* tetragonal Cs₂TeCl₄Br₂ (I4/mmm): r2SCAN+SOC volume 34.5 Å3/atom
* rocksalt CdO, substitutional W impurity at the Cd site, 1 in 16: DFT-r2SCAN DOS within ~0.4 eV of EF 0.197 states/eV per atom